Relaxed structures from a DFT study of interstitial H in amorphous In-Hf-Zn oxide (In:Hf:Zn = 3:1:2)

They can include metastable forms and reference structures, such as a clean host or a free molecule. Learned potentials proposed many of the starting structures, and made any amorphous part.

A periodic cell (HHf10In30O85Zn20, charge +1), relaxed in r2SCAN:
146
Lattice="12.2729 0 0 0 12.2729 0 0 0 12.2729" pbc="T T T"
O 8.295 4.195 0.091
Hf 8.717 10.586 0.099
O 6.4 2.038 0.256
Zn 8.359 2.026 0.659
In 1.905 0.585 0.833
In 6.434 4.858 0.815
Zn 10.184 6.939 0.848
O 12.139 10.067 0.838
O 3.224 2.311 1.01
O 2.204 7.874 1.001
Zn 2.904 4.39 1.121
O 9.565 8.759 1.164
Zn 1.816 9.724 1.171
O 10.485 2.622 1.255
Zn 4.312 7.424 1.339
O 4.979 9.285 1.542
O 9.758 11.719 1.535
O 5.129 0.056 1.743
O 6.277 6.729 1.659
In 12.198 3.739 1.919
O 4.742 4.234 1.87
O 10.707 5.41 1.915
In 7.559 8.385 1.873
O 7.446 10.646 1.891
Zn 11.093 0.822 1.994
In 5.173 2.127 2.004
O 0.621 1.552 2.121
Zn 9.238 4.084 2.054
O 2.316 11.264 2.121
O 1.55 4.904 2.413
In 10.959 9.689 2.495
O 8.01 1.665 2.568
O 7.408 4.393 2.833
In 1.431 6.968 2.754
Hf 5.519 10.704 2.804
O 3.591 6.703 3.021
O 11.733 7.828 3.127
Hf 8.535 12.107 3.248
O 8.74 7.095 3.291
Zn 4.108 4.881 3.583
Zn 1.542 2.03 3.721
O 6.362 8.55 3.781
O 10.449 0.552 3.895
In 10.547 6.133 3.932
In 6.977 6.291 3.889
O 9.423 10.205 3.937
O 5.688 2.391 4.01
O 0.004 3.265 4.078
O 12.228 10.265 4.228
In 2.042 10.777 4.152
O 3.025 3.389 4.255
O 9.549 3.87 4.276
O 1.971 8.539 4.263
O 4.15 10.281 4.318
O 6.914 11.361 4.269
Hf 7.644 2.922 4.359
In 4.15 8.062 4.473
O 2.447 0.65 4.708
O 0.444 6.188 4.706
O 5.254 5.841 4.877
O 8.287 1.184 5.222
In 10.765 2.301 5.173
In 1.429 4.485 5.225
In 7.835 9.309 5.164
In 4.147 1.925 5.3
Hf 0.132 8.263 5.346
In 10.736 11.198 5.423
O 10.559 7.285 5.716
O 7.169 3.904 6.137
O 7.554 7.41 6.169
O 5.061 0.323 6.262
O 11.695 0.582 6.343
In 7.207 11.998 6.382
O 1.183 2.795 6.466
O 4.164 8.326 6.534
In 4.272 10.53 6.525
O 2.103 10.836 6.464
In 1.488 0.633 6.63
O 6.331 9.991 6.594
O 8.961 10.644 6.558
In 5.268 4.823 6.688
O 2.97 5.198 6.658
O 11.575 9.748 6.794
O 1.176 7.852 6.971
O 10.22 2.858 7.197
O 4.478 2.953 7.207
In 9.249 6.945 7.253
Zn 6.013 8.059 7.344
Zn 8.43 3.628 7.572
In 2.934 7.047 7.767
In 2.38 3.557 7.992
Zn 10.99 1.216 8.059
O 5.288 6.33 8.11
In 1.082 9.671 8.089
O 2.639 1.286 8.218
In 4.784 1.021 8.271
O 6.895 0.178 8.428
Zn 11.216 4.052 8.419
O 9.396 5.247 8.398
In 10.139 10.13 8.406
O 4.341 11.184 8.537
O 0.657 4.762 8.636
H 7.54 9.158 8.621
O 9.885 12.137 8.764
O 9.348 8.237 8.893
O 6.738 8.973 9.134
O 2.671 8.738 9.258
O 1.06 11.386 9.433
O 12.011 1.938 9.521
O 8.019 3.112 9.493
Zn 6.111 10.837 9.458
O 2.908 6.118 9.642
O 11.814 9.31 9.571
In 8.362 0.804 9.78
Zn 1.439 1.058 9.785
O 2.399 3.323 10.063
O 5.272 1.548 10.195
In 5.031 6.024 10.184
Zn 11.072 7.646 10.182
In 3.09 10.829 10.181
O 7.177 6.048 10.43
O 10.785 4.1 10.508
Hf 8.916 4.908 10.505
Zn 7.988 7.83 10.468
Zn 6.536 2.954 10.685
Hf 1.071 4.843 10.659
O 0.448 6.825 10.807
O 10.144 10.517 11.046
Hf 2.316 7.612 11.141
O 4.981 10.845 11.12
O 2.755 0.521 11.193
O 9.726 6.704 11.239
Hf 12.137 10.712 11.195
O 7.522 11.744 11.229
In 3.784 2.488 11.275
O 5.21 4.257 11.314
O 9.405 1.552 11.389
Hf 11.283 2.246 11.39
O 4.444 7.578 11.527
O 1.812 9.724 11.451
O 12.251 0.409 11.867
Zn 5.494 9.201 11.904
Zn 5.795 0.118 12.038
O 2.441 5.557 11.973
O 7.436 8.945 11.979
O 0.504 3.481 12.124

A periodic cell (HHf10In30O85Zn20, charge +1), relaxed in HSE06:
146
Lattice="12.2729 0 0 0 12.2729 0 0 0 12.2729" pbc="T T T"
O 8.271 4.186 0.087
Hf 8.739 10.581 0.131
O 6.367 2.028 0.243
Zn 8.333 2.031 0.64
In 1.89 0.597 0.826
In 6.43 4.845 0.819
Zn 10.174 6.922 0.822
O 12.131 10.057 0.831
O 3.227 2.307 0.984
O 2.222 7.884 1.013
Zn 2.907 4.392 1.114
O 9.566 8.739 1.195
Zn 1.799 9.732 1.167
O 10.498 2.636 1.253
Zn 4.321 7.44 1.342
O 5.019 9.284 1.533
O 9.787 11.699 1.576
O 5.135 0.041 1.747
O 6.3 6.718 1.66
In 12.198 3.759 1.909
O 4.742 4.225 1.868
O 10.689 5.419 1.944
In 7.557 8.39 1.886
O 7.462 10.638 1.911
Zn 11.085 0.853 2.025
In 5.158 2.113 1.984
O 0.627 1.582 2.113
Zn 9.247 4.053 2.115
O 2.284 11.283 2.118
O 1.541 4.926 2.381
In 10.96 9.705 2.497
O 8.015 1.646 2.557
O 7.395 4.381 2.842
In 1.456 6.976 2.76
Hf 5.534 10.697 2.81
O 3.609 6.717 3.038
O 11.759 7.858 3.132
O 8.719 7.101 3.325
Hf 8.538 12.1 3.272
Zn 4.118 4.88 3.583
Zn 1.543 2.06 3.719
In 6.956 6.275 3.848
O 6.355 8.544 3.792
O 10.444 0.564 3.925
In 10.561 6.22 3.908
O 5.662 2.361 3.98
O 9.431 10.2 3.954
O 0.001 3.291 4.076
In 2.043 10.793 4.144
O 12.235 10.28 4.229
O 3.016 3.409 4.268
O 9.518 3.785 4.266
O 1.982 8.558 4.257
O 4.144 10.285 4.31
O 6.915 11.332 4.276
Hf 7.623 2.891 4.361
In 4.151 8.077 4.48
O 2.441 0.667 4.707
O 0.476 6.207 4.691
O 5.276 5.817 4.883
O 8.239 1.147 5.211
In 10.784 2.312 5.177
In 1.424 4.498 5.236
In 7.821 9.319 5.175
In 4.142 1.927 5.287
Hf 0.158 8.277 5.344
In 10.741 11.198 5.426
O 10.594 7.266 5.731
O 7.147 3.866 6.142
O 7.576 7.452 6.202
O 5.053 0.331 6.263
O 11.7 0.577 6.349
In 7.195 11.99 6.394
O 1.173 2.805 6.455
O 4.172 8.325 6.532
In 4.26 10.536 6.513
O 2.101 10.846 6.45
In 1.484 0.639 6.616
O 6.312 10.012 6.603
O 8.962 10.653 6.552
In 5.262 4.811 6.69
O 2.956 5.202 6.673
O 11.583 9.754 6.793
O 1.197 7.873 6.971
O 4.454 2.949 7.18
O 10.226 2.852 7.188
In 9.263 6.956 7.252
Zn 6.019 8.052 7.354
Zn 8.433 3.622 7.565
In 2.94 7.052 7.766
In 2.364 3.55 7.981
Zn 10.975 1.208 8.062
O 5.277 6.305 8.111
In 1.085 9.675 8.094
O 2.618 1.291 8.204
In 4.76 1.023 8.255
O 6.893 0.16 8.442
Zn 11.208 4.043 8.439
O 9.382 5.255 8.383
In 10.141 10.129 8.385
O 4.304 11.196 8.517
O 0.656 4.753 8.645
H 7.582 9.075 8.689
O 9.877 12.123 8.778
O 9.335 8.258 8.877
O 6.732 8.946 9.135
O 2.669 8.751 9.257
Zn 6.079 10.802 9.373
O 1.07 11.372 9.436
O 12.008 1.928 9.525
O 8.005 3.11 9.49
O 2.91 6.144 9.64
O 11.804 9.319 9.564
In 8.358 0.765 9.805
Zn 1.432 1.041 9.781
O 2.434 3.341 10.049
O 5.253 1.572 10.153
In 5.027 6.024 10.187
Zn 11.09 7.644 10.182
In 3.092 10.831 10.185
O 7.168 6.045 10.423
O 10.738 4.07 10.487
Hf 8.886 4.883 10.488
Zn 8.007 7.808 10.5
Zn 6.516 2.955 10.676
Hf 1.121 4.861 10.65
O 0.467 6.83 10.816
Hf 2.333 7.627 11.144
O 10.152 10.515 11.07
O 5.002 10.836 11.074
O 2.754 0.517 11.195
O 9.727 6.693 11.217
Hf 12.138 10.714 11.194
In 3.787 2.475 11.26
O 5.207 4.268 11.318
O 7.554 11.768 11.303
O 9.404 1.56 11.382
Hf 11.277 2.258 11.388
O 4.456 7.585 11.52
O 1.819 9.732 11.453
O 12.261 0.414 11.863
Zn 5.52 9.204 11.888
O 2.48 5.575 11.964
O 7.459 8.945 11.993
Zn 5.803 0.084 12.052
O 0.489 3.522 12.104

A periodic cell (HHf10In30O85Zn20, charge -1), relaxed in r2SCAN:
146
Lattice="12.2729 0 0 0 12.2729 0 0 0 12.2729" pbc="T T T"
O 8.345 4.383 0.003
Hf 8.725 10.617 0.161
O 6.379 2.449 0.398
Zn 8.177 1.669 0.609
In 1.945 0.599 0.809
In 6.42 4.701 0.827
O 12.137 10.083 0.838
Zn 10.17 6.963 0.925
O 3.2 2.348 0.957
O 2.207 7.886 0.985
Zn 2.894 4.437 1.098
Zn 1.808 9.731 1.143
O 9.537 8.785 1.196
O 10.549 2.61 1.265
Zn 4.356 7.416 1.316
O 5.248 0.025 1.434
O 5.131 9.268 1.45
O 6.305 6.654 1.618
O 9.806 11.708 1.618
Zn 9.252 4.048 1.755
In 7.491 8.387 1.819
In 12.229 3.74 1.933
O 4.684 4.242 1.879
O 10.721 5.386 1.914
O 7.478 10.637 1.945
Zn 11.105 0.842 2.07
O 0.654 1.512 2.13
In 5.085 2.081 2.106
O 2.398 11.254 2.086
O 1.562 4.924 2.416
In 10.949 9.684 2.507
O 8.009 1.608 2.559
In 1.438 6.983 2.744
Hf 5.502 10.771 2.68
O 7.577 4.38 2.769
O 3.607 6.712 2.995
O 11.718 7.804 3.109
O 8.748 7.098 3.26
Hf 8.532 12.096 3.321
H 4.205 0.99 3.38
Zn 4.108 4.853 3.608
Zn 1.571 2.013 3.725
In 6.983 6.254 3.79
O 6.351 8.513 3.777
O 10.458 0.591 3.968
In 10.504 6.044 3.95
O 9.416 10.202 3.98
O 5.773 2.818 4.095
O 0.029 3.253 4.064
In 2.027 10.78 4.131
O 4.149 10.285 4.241
O 12.218 10.257 4.216
Hf 7.753 2.979 4.348
O 2.989 3.375 4.29
O 1.967 8.536 4.253
O 6.847 11.366 4.252
In 4.194 8.053 4.449
O 9.632 3.952 4.459
O 0.438 6.176 4.701
O 2.296 0.598 4.783
O 5.282 5.855 4.843
In 4.224 1.835 5.131
O 8.24 1.169 5.202
In 1.418 4.475 5.241
In 7.781 9.322 5.17
In 10.863 2.328 5.261
Hf 0.121 8.229 5.332
In 10.746 11.192 5.437
O 10.556 7.263 5.699
O 7.265 3.951 6.149
O 7.559 7.458 6.194
O 5.078 0.325 6.259
O 11.68 0.536 6.428
In 4.242 10.529 6.444
In 7.193 12.024 6.395
O 1.068 2.801 6.512
O 4.19 8.333 6.504
O 2.071 10.792 6.461
In 5.309 4.738 6.601
O 2.965 5.179 6.624
O 8.941 10.685 6.551
In 1.472 0.611 6.701
O 6.315 10.043 6.669
O 11.536 9.711 6.794
O 1.174 7.833 6.958
O 4.478 2.901 7.154
In 9.245 6.954 7.241
O 10.235 2.814 7.252
Zn 6.054 8.038 7.433
Zn 8.473 3.654 7.595
In 2.967 7.037 7.726
In 2.398 3.55 7.966
O 5.264 6.239 8.002
Zn 10.969 1.179 8.133
In 1.053 9.656 8.079
O 2.645 1.319 8.243
In 4.788 1.027 8.286
Zn 11.267 4.043 8.386
O 9.501 5.26 8.368
In 10.063 10.138 8.385
O 4.239 11.223 8.433
O 6.857 0.096 8.486
O 0.694 4.783 8.6
O 9.808 12.136 8.812
O 9.37 8.232 8.897
Zn 6.02 10.55 9.068
O 2.651 8.751 9.233
O 6.305 8.685 9.27
O 1.053 11.416 9.407
O 12.024 1.941 9.538
O 8.034 3.094 9.46
O 2.963 6.164 9.621
O 11.772 9.373 9.569
In 8.305 0.839 9.824
Zn 1.465 1.087 9.828
O 2.378 3.332 10.055
In 5.133 6.158 10.088
In 3.082 10.815 10.132
O 7.28 6.088 10.242
Zn 11.065 7.7 10.188
Zn 7.859 7.978 10.23
O 5.334 1.562 10.264
O 10.909 4.166 10.501
Hf 9.01 5.047 10.499
Hf 1.003 4.842 10.635
Zn 6.573 3.081 10.669
O 0.457 6.85 10.725
O 5.035 10.788 10.903
Hf 2.323 7.596 11.111
O 10.134 10.603 11.09
O 2.829 0.518 11.177
O 5.204 4.362 11.203
Hf 12.135 10.743 11.19
In 3.822 2.596 11.267
O 9.823 6.732 11.296
O 9.398 1.691 11.387
Hf 11.293 2.277 11.408
O 1.8 9.736 11.427
O 4.438 7.548 11.553
O 7.6 12.085 11.599
Zn 5.542 9.157 11.698
Zn 5.65 0.095 11.806
O 0.015 0.435 11.845
O 2.365 5.57 11.949
O 7.49 9.015 11.905
O 0.532 3.474 12.144

A periodic cell (HHf10In30O85Zn20, charge -1), relaxed in HSE06:
146
Lattice="12.2729 0 0 0 12.2729 0 0 0 12.2729" pbc="T T T"
O 8.319 4.388 0.001
Hf 8.745 10.601 0.18
O 6.365 2.423 0.409
Zn 8.159 1.627 0.609
In 1.929 0.612 0.807
In 6.408 4.68 0.833
O 12.115 10.05 0.828
O 3.193 2.356 0.912
Zn 10.176 6.949 0.878
O 2.22 7.886 0.993
Zn 2.887 4.432 1.079
Zn 1.785 9.729 1.137
O 9.538 8.762 1.217
O 10.563 2.624 1.257
Zn 4.357 7.433 1.315
O 5.166 9.258 1.441
O 5.267 0.011 1.493
O 6.317 6.641 1.62
O 9.824 11.699 1.636
Zn 9.246 4.046 1.749
In 7.494 8.377 1.822
In 12.227 3.754 1.933
O 4.676 4.24 1.882
O 10.707 5.395 1.925
O 7.505 10.619 1.96
Zn 11.106 0.865 2.087
O 0.663 1.549 2.125
In 5.047 2.078 2.095
O 2.333 11.268 2.084
O 1.554 4.941 2.383
In 10.953 9.671 2.514
O 8.069 1.603 2.563
Hf 5.54 10.734 2.703
O 7.566 4.368 2.773
In 1.453 6.986 2.752
O 3.62 6.736 3.014
O 11.729 7.805 3.128
H 4.027 1.098 3.32
O 8.72 7.098 3.303
Hf 8.556 12.088 3.336
Zn 4.097 4.87 3.603
Zn 1.591 2.035 3.723
In 6.958 6.234 3.751
O 6.343 8.532 3.78
In 10.492 6.063 3.942
O 10.473 0.595 3.988
O 9.434 10.197 3.992
O 5.787 2.735 4.065
O 0.037 3.268 4.069
In 2.027 10.795 4.13
O 1.974 8.553 4.247
O 4.147 10.296 4.24
O 12.225 10.258 4.217
Hf 7.756 2.959 4.344
O 2.989 3.409 4.319
O 6.866 11.354 4.258
O 9.632 3.937 4.455
In 4.189 8.078 4.458
O 0.475 6.184 4.692
O 2.289 0.605 4.793
O 5.303 5.828 4.847
In 4.22 1.849 5.126
O 8.237 1.153 5.203
In 7.778 9.329 5.176
In 10.877 2.338 5.259
In 1.415 4.483 5.264
Hf 0.136 8.225 5.324
In 10.761 11.191 5.439
O 10.586 7.223 5.71
O 7.246 3.918 6.148
O 7.58 7.505 6.233
O 5.069 0.337 6.251
O 11.692 0.531 6.432
In 7.19 12.027 6.396
O 1.071 2.808 6.511
O 4.197 8.339 6.504
In 4.241 10.54 6.451
O 8.947 10.694 6.544
O 2.08 10.802 6.465
In 5.311 4.74 6.614
O 2.958 5.185 6.649
In 1.476 0.617 6.697
O 6.306 10.068 6.662
O 11.542 9.71 6.789
O 1.191 7.848 6.956
O 4.471 2.906 7.144
O 10.24 2.807 7.241
In 9.261 6.957 7.237
Zn 6.063 8.048 7.454
Zn 8.471 3.64 7.589
In 2.972 7.047 7.723
In 2.389 3.551 7.962
O 5.265 6.234 8.012
Zn 10.961 1.169 8.13
In 1.056 9.66 8.077
O 2.638 1.325 8.236
In 4.781 1.035 8.273
Zn 11.249 4.034 8.407
O 9.476 5.26 8.355
In 10.07 10.133 8.365
O 4.237 11.24 8.436
O 6.863 0.12 8.478
O 0.684 4.772 8.607
O 9.803 12.119 8.817
O 9.39 8.234 8.88
Zn 6.016 10.58 9.072
O 2.65 8.768 9.231
O 6.335 8.724 9.275
O 1.063 11.403 9.409
O 12.015 1.926 9.546
O 8.024 3.087 9.467
O 2.965 6.187 9.611
O 11.77 9.386 9.561
In 8.311 0.817 9.834
Zn 1.455 1.069 9.82
O 2.398 3.351 10.04
In 5.119 6.131 10.094
In 3.081 10.817 10.134
O 7.261 6.09 10.235
Zn 11.076 7.693 10.165
Zn 7.871 7.972 10.222
O 5.321 1.553 10.251
O 10.864 4.139 10.485
Hf 8.978 5.029 10.482
Hf 1.026 4.852 10.628
Zn 6.563 3.057 10.68
O 0.466 6.853 10.729
O 5.023 10.79 10.914
Hf 2.333 7.604 11.108
O 10.138 10.596 11.103
O 2.815 0.512 11.181
In 3.815 2.575 11.238
O 5.203 4.348 11.21
Hf 12.135 10.739 11.19
O 9.819 6.717 11.263
O 9.392 1.679 11.388
Hf 11.282 2.283 11.411
O 1.802 9.738 11.427
O 4.447 7.546 11.54
O 7.607 12.074 11.618
Zn 5.566 9.148 11.675
Zn 5.654 0.07 11.848
O 0.016 0.431 11.853
O 2.39 5.581 11.928
O 7.511 9.008 11.915
O 0.51 3.508 12.128

A periodic cell (HHf10In30O85Zn20, charge +1), relaxed in r2SCAN:
146
Lattice="12.2729 0 0 0 12.2729 0 0 0 12.2729" pbc="T T T"
O 8.265 4.191 0.064
Hf 8.712 10.585 0.056
O 6.394 1.997 0.257
Zn 8.359 2.02 0.639
In 1.913 0.586 0.831
In 6.431 4.877 0.824
Zn 10.218 6.955 0.842
O 12.142 10.077 0.833
O 3.24 2.311 1.007
O 2.203 7.885 1.018
Zn 2.919 4.381 1.13
O 9.568 8.769 1.147
O 10.489 2.637 1.231
Zn 1.817 9.736 1.174
Zn 4.298 7.443 1.356
O 9.747 11.741 1.489
O 5.013 9.285 1.559
O 6.285 6.743 1.683
O 5.14 0.051 1.804
In 7.563 8.399 1.836
Zn 11.113 0.819 1.94
In 12.204 3.747 1.906
O 4.757 4.232 1.89
O 10.704 5.421 1.925
O 7.457 10.649 1.876
In 5.184 2.124 2.015
Zn 9.244 4.096 1.998
O 0.63 1.572 2.103
O 2.319 11.269 2.132
O 1.559 4.904 2.416
In 10.978 9.676 2.483
O 8.025 1.691 2.559
O 7.433 4.427 2.818
In 1.44 6.967 2.769
Hf 5.548 10.69 2.84
O 3.602 6.709 3.039
O 11.742 7.82 3.128
Hf 8.572 12.122 3.207
O 8.736 7.172 3.355
Zn 4.099 4.88 3.594
Zn 1.526 2.016 3.726
O 6.376 8.586 3.805
O 10.481 0.546 3.857
In 10.535 6.119 3.943
In 6.968 6.317 3.87
O 9.463 10.22 3.903
O 5.71 2.402 4.022
O 0 3.26 4.073
O 12.251 10.247 4.232
In 2.061 10.765 4.16
Hf 7.665 2.966 4.336
O 3.027 3.374 4.251
O 9.565 3.918 4.28
O 1.995 8.531 4.289
O 6.974 11.372 4.275
O 4.177 10.273 4.37
In 4.168 8.049 4.517
O 2.434 0.635 4.71
O 0.441 6.183 4.716
O 5.262 5.848 4.882
In 7.937 9.271 5.118
O 8.368 1.247 5.199
In 10.749 2.298 5.163
In 1.424 4.473 5.222
In 4.146 1.89 5.275
Hf 0.136 8.258 5.351
In 10.762 11.196 5.414
O 10.551 7.299 5.71
O 7.18 3.902 6.128
O 5.067 0.292 6.237
O 7.549 7.444 6.206
O 11.697 0.582 6.33
In 7.265 12.11 6.329
O 1.184 2.784 6.463
O 8.963 10.65 6.513
O 2.095 10.826 6.481
In 1.486 0.629 6.64
O 4.257 8.321 6.587
O 6.391 10.092 6.579
In 4.241 10.522 6.576
In 5.26 4.761 6.655
O 2.965 5.191 6.651
O 11.561 9.734 6.799
O 1.192 7.852 6.972
O 4.465 2.912 7.174
O 10.225 2.854 7.192
In 9.259 6.952 7.261
Zn 6.049 7.855 7.494
H 6.691 9.851 7.499
Zn 8.431 3.623 7.581
In 2.941 7.039 7.772
In 2.381 3.537 7.986
Zn 10.989 1.207 8.05
O 5.251 6.189 8.137
In 1.059 9.662 8.104
O 2.652 1.27 8.221
In 4.812 1.008 8.259
O 6.91 0.209 8.37
Zn 11.214 4.034 8.437
O 9.375 5.249 8.39
In 10.082 10.111 8.408
O 0.662 4.746 8.647
O 4.39 11.184 8.561
O 9.863 12.13 8.727
O 9.423 8.187 8.927
O 6.64 9.024 8.968
O 2.671 8.744 9.258
O 1.074 11.385 9.436
O 12.023 1.915 9.51
O 8.01 3.098 9.48
O 11.811 9.322 9.582
Zn 6.17 10.806 9.561
In 8.354 0.829 9.746
O 2.9 6.135 9.657
Zn 1.447 1.054 9.788
O 2.446 3.34 10.059
O 5.291 1.558 10.177
In 5.015 6.012 10.223
Zn 11.068 7.646 10.184
Zn 7.791 7.997 10.19
In 3.101 10.832 10.175
O 7.169 6.131 10.402
O 10.706 4.03 10.459
Hf 8.905 4.991 10.502
Zn 6.556 2.955 10.695
Hf 1.126 4.863 10.657
O 0.468 6.832 10.811
O 10.149 10.54 11.027
Hf 2.317 7.637 11.149
O 7.491 11.705 11.146
O 2.76 0.526 11.192
Hf 12.142 10.724 11.186
O 4.948 10.858 11.181
In 3.808 2.469 11.272
O 5.234 4.253 11.341
O 9.813 6.633 11.271
O 9.404 1.492 11.394
Hf 11.263 2.259 11.367
O 1.819 9.735 11.457
O 4.438 7.578 11.554
O 12.256 0.418 11.874
O 7.442 8.95 11.92
Zn 5.495 9.194 11.899
O 2.483 5.565 11.988
Zn 5.798 0.104 12.069
O 0.483 3.517 12.095

A periodic cell (HHf10In30O85Zn20, charge +1), relaxed in HSE06:
146
Lattice="12.2729 0 0 0 12.2729 0 0 0 12.2729" pbc="T T T"
O 8.239 4.182 0.055
Hf 8.727 10.582 0.078
O 6.364 1.981 0.249
Zn 8.338 2.048 0.625
In 1.898 0.596 0.825
In 6.432 4.861 0.839
Zn 10.196 6.936 0.817
O 12.134 10.065 0.83
O 3.243 2.306 0.983
O 2.222 7.892 1.029
Zn 2.924 4.386 1.119
O 10.498 2.65 1.235
O 9.561 8.752 1.172
Zn 1.8 9.741 1.171
Zn 4.305 7.454 1.359
O 9.768 11.722 1.527
O 5.056 9.278 1.556
O 6.305 6.732 1.681
O 5.149 0.036 1.82
In 7.555 8.402 1.839
In 12.206 3.765 1.894
O 4.756 4.222 1.889
O 7.468 10.645 1.889
Zn 11.103 0.846 1.97
In 5.167 2.111 1.997
O 10.69 5.428 1.952
O 0.635 1.598 2.096
Zn 9.262 4.058 2.099
O 2.291 11.285 2.129
O 1.551 4.924 2.381
In 10.973 9.689 2.483
O 8.029 1.676 2.55
O 7.416 4.415 2.836
In 1.464 6.973 2.774
Hf 5.563 10.678 2.853
O 3.619 6.721 3.059
O 11.767 7.849 3.133
Hf 8.572 12.118 3.23
O 8.721 7.168 3.373
Zn 4.116 4.879 3.596
Zn 1.532 2.049 3.721
In 6.957 6.307 3.844
O 6.373 8.575 3.814
O 10.473 0.558 3.885
In 10.556 6.203 3.916
O 9.473 10.214 3.918
O 5.682 2.371 3.994
O 0 3.287 4.07
O 12.259 10.262 4.233
In 2.064 10.782 4.155
Hf 7.639 2.93 4.345
O 3.021 3.395 4.266
O 9.538 3.834 4.26
O 2.006 8.55 4.282
O 6.979 11.333 4.287
O 4.173 10.274 4.369
In 4.169 8.062 4.525
O 2.43 0.652 4.708
O 0.478 6.203 4.699
O 5.286 5.828 4.891
In 7.926 9.282 5.124
O 8.314 1.202 5.188
In 10.772 2.308 5.162
In 1.423 4.486 5.234
In 4.141 1.889 5.266
Hf 0.162 8.274 5.347
In 10.768 11.195 5.415
O 10.588 7.278 5.721
O 7.161 3.864 6.136
O 5.059 0.293 6.239
O 7.577 7.476 6.227
O 11.704 0.575 6.333
In 7.254 12.091 6.348
O 1.178 2.795 6.453
O 8.966 10.651 6.51
O 2.098 10.839 6.474
In 1.484 0.637 6.625
O 4.259 8.322 6.585
O 6.38 10.097 6.593
In 4.233 10.525 6.578
In 5.255 4.752 6.66
O 2.954 5.194 6.669
O 11.571 9.741 6.796
O 1.213 7.873 6.971
O 4.445 2.909 7.148
O 10.228 2.843 7.178
In 9.277 6.953 7.255
Zn 6.057 7.841 7.498
H 6.668 9.838 7.509
Zn 8.434 3.612 7.58
In 2.945 7.046 7.772
In 2.368 3.533 7.979
Zn 10.975 1.194 8.05
O 5.252 6.173 8.136
In 1.062 9.668 8.108
In 4.793 1.01 8.244
O 2.632 1.278 8.206
O 6.905 0.201 8.383
O 9.366 5.25 8.375
In 10.09 10.109 8.389
Zn 11.204 4.02 8.451
O 4.365 11.197 8.555
O 0.659 4.732 8.656
O 9.85 12.115 8.736
O 9.436 8.194 8.906
O 6.637 9.032 8.964
O 2.668 8.758 9.258
O 1.084 11.373 9.441
O 12.013 1.901 9.515
O 8 3.084 9.479
Zn 6.154 10.816 9.54
O 11.806 9.336 9.574
O 2.913 6.159 9.652
In 8.351 0.809 9.763
Zn 1.439 1.04 9.782
O 2.474 3.357 10.047
O 5.271 1.594 10.133
In 5.018 6.012 10.224
Zn 11.081 7.641 10.17
Zn 7.798 8.006 10.177
In 3.101 10.834 10.18
O 10.657 3.993 10.441
O 7.168 6.14 10.375
Hf 8.883 4.979 10.489
Hf 1.163 4.875 10.648
Zn 6.538 2.962 10.69
O 0.487 6.837 10.807
Hf 2.331 7.646 11.149
O 10.156 10.535 11.05
O 2.755 0.526 11.195
O 9.82 6.614 11.249
Hf 12.144 10.723 11.188
O 4.951 10.855 11.167
O 7.503 11.706 11.178
In 3.808 2.456 11.257
O 5.236 4.269 11.35
O 9.403 1.481 11.4
Hf 11.253 2.263 11.367
O 4.449 7.582 11.546
O 1.824 9.739 11.459
O 12.265 0.418 11.873
O 7.461 8.951 11.925
Zn 5.514 9.194 11.889
O 2.511 5.58 11.977
Zn 5.814 0.066 12.107
O 0.463 3.551 12.075
